Compound	Symmetry	Case	Method	Result
MgPb3S3Se	R3m	-	r2SCAN	average volume per atom 25.0 Å³ per atom
ilmenite-type ZnTiO3	R-3	-0.5% uniaxial strain along [0001]	HSE06+BSE	binding energy Eb of the lowest-energy direct exciton 0.419 eV; photon energy of the first optically allowed exciton resonance 4.467 eV; index of refraction n at a wavelength of 589 nm accounting for electron-hole attraction 2.397
TaCuSi	P63/mmc	constrained to the HfCuSi lattice	OFR2	DOS near EF (about ±0.2 eV) 0.394 states/eV per atom
Mo2Co3Al	Cmmm	under 2 GPa	vdW-DF-cx	DOS near EF (about ±0.2 eV) 0.793 states/eV per atom
TiRu3Al5	Imm2	-	PBEsol	E_form -0.29 eV per atom
ordered KAlI0.5Br2.5	P1	constrained to the K2In2IBr5 lattice	evGW0@r2SCAN	calculated bandgap 3.22 eV
Ag2GeSSe2	Cmc21	-	rVV10	optical reflectance for 589 nm light 32.05 %; RI at 589 nm 3.269; 589 nm extinction coefficient 1.009; RI at 193 nm 2.049; 193 nm extinction coefficient 1.867
VIr4Co3	I4/mmm	-	PET-OMat-S (machine-learned potential)	elastic tensor component C44 198.6 GPa; isotropic Poisson ratio (VRH) 0.231; longitudinal sound velocity vl (polycrystalline) 5.256 km/s; vt (polycrystal) 3.111 km/s; θD^el 437.9 K
Ag2CuPO4	P1	+1.6% uniaxial strain along [001], other dimensions held	LAK	direction-averaged hole mass mh (harmonic mean) 2.900 m_0
FeRuCo16	C2/m	-	r2SCAN	E_form 0.00 eV per atom
Ba2CuNi3P8	P-4m2	-1.2% uniaxial strain along [110]	GAM	average volume per atom 17.7 Å³ per atom
C38H40Cl6N6O2S2	P-1	at 1 GPa	rVV10	lowest zone-centre optic mode frequency (negative when imaginary) 32.05 cm⁻¹
Hg2Zn5S5Se2	R3m	-	r2SCAN	me* 0.13 m_0
Zn2Ga2S5	P63/mmc	-	rev-vdW-DF2	average volume per atom 19.6 Å³ per atom
C6H12N2O4Sn	C2/c	-	r2SCAN+rVV10	lowest zone-centre optic mode frequency (negative when imaginary) 31.41 cm⁻¹
BeCd4Se5	I-4	-	PBEsol+D3(BJ)	direction-averaged hole mass mh (harmonic mean) 0.226 m_0